Computed values

Crystal, Symmetry, Case, Functional, Remark, Mean atomic volume [Å³ per atom]
Au3TaTe4, P-42m, +2% biaxial strain in the (001) plane, GGA-PBEsol, -, 28
Co6Al5Si, Cmmm, -, r²SCAN, doubtful, 11